HSE06+D3(BJ) run on HfZr2Se3Te3 (P3m1, No. 156), at 4.5 gigapascals finished: calculated electronic band gap = 0.0 eV